According to r²SCAN, Mg4RhAg3 (No. 123) has an elastic constant (C11) of 118 GPa, an elastic constant (C12) of 66.9 GPa, an elastic constant (C13) of 64.2 GPa, an elastic constant (C33) of 104 GPa, an elastic constant (C44) of 58.8 GPa and an elastic constant (C66) of 56.7 GPa.
According to r²SCAN, Ti10AuSb5 (No. 97) has an elastic constant (C11) of 237 GPa, an elastic constant (C12) of 105 GPa, an elastic constant (C13) of 66.7 GPa, an elastic constant (C33) of 225 GPa, an elastic constant (C44) of 52.8 GPa and an elastic constant (C66) of 85.3 GPa.
At the r2SCAN+rVV10 level, Ba2AuN (No. 166) shows an elastic constant (C11) of 61.4 GPa, an elastic constant (C12) of 30.7 GPa, an elastic constant (C13) of 31.0 GPa, an elastic constant (C33) of 83.0 GPa, an elastic constant (C44) of 26.7 GPa and an elastic constant (C14) of 9.5 GPa.
At the r2SCAN+rVV10 level, Ca4BiAs2 (No. 122) shows an elastic constant (C11) of 78.4 GPa, an elastic constant (C12) of 31.3 GPa, an elastic constant (C13) of 21.1 GPa, an elastic constant (C33) of 103 GPa, an elastic constant (C44) of 17.5 GPa and an elastic constant (C66) of 7.4 GPa.
At the r²SCAN level, silver(II,III) oxide (No. 14) shows an elastic constant (C46) of -0.3 GPa.
At the r²SCAN level, Y2Au4Zn5 (Fmmm) shows an elastic constant (C44) of 28.2 GPa, an elastic constant (C55) of 55.5 GPa and an elastic constant (C66) of 45.3 GPa.
At the r2SCAN+U level, Na2MnF5 (No. 14) shows an elastic constant (C46) of -3.0 GPa.
According to r²SCAN, Ca3MgIn4 (P4/mmm) has an elastic constant (C11) of 51.1 GPa, an elastic constant (C12) of 34.3 GPa, an elastic constant (C13) of 32.5 GPa, an elastic constant (C33) of 58.0 GPa, an elastic constant (C44) of 36.5 GPa and an elastic constant (C66) of 32.6 GPa.
According to r²SCAN, TiTaSb (No. 139) has an elastic constant (C11) of 133 GPa, an elastic constant (C12) of 110 GPa, an elastic constant (C13) of 88.1 GPa, an elastic constant (C33) of 268 GPa, an elastic constant (C44) of 41.5 GPa and an elastic constant (C66) of 116 GPa.
According to r²SCAN, YS2 (C2/m) has an elastic constant (C46) of 3.9 GPa.
According to r²SCAN, Gd2GeO5 (No. 62) has an elastic constant (C44) of 92.1 GPa, an elastic constant (C55) of 65.2 GPa and an elastic constant (C66) of 87.8 GPa.
At the r²SCAN level, AgAu4 (No. 87) shows an elastic constant (C16) of -9.7 GPa.
At the r²SCAN level, La4Rh (I41/amd) shows an elastic constant (C11) of 59.8 GPa, an elastic constant (C12) of 24.6 GPa, an elastic constant (C13) of 21.3 GPa, an elastic constant (C33) of 52.2 GPa, an elastic constant (C44) of 15.4 GPa and an elastic constant (C66) of 14.6 GPa.
According to r²SCAN, ZnCrSnS4 (No. 74) has an elastic constant (C11) of 118 GPa, an elastic constant (C12) of 36.8 GPa, an elastic constant (C13) of 57.9 GPa, an elastic constant (C22) of 129 GPa, an elastic constant (C23) of 67.7 GPa and an elastic constant (C33) of 117 GPa.
According to r²SCAN, Ta3MoCo2 (No. 42) has an elastic constant (C44) of 91.7 GPa, an elastic constant (C55) of 92.0 GPa and an elastic constant (C66) of 97.3 GPa.
According to r²SCAN, NiCuP (No. 129) has an elastic constant (C11) of 218 GPa, an elastic constant (C12) of 101 GPa, an elastic constant (C13) of 125 GPa, an elastic constant (C33) of 301 GPa, an elastic constant (C44) of 21.0 GPa and an elastic constant (C66) of 26.9 GPa.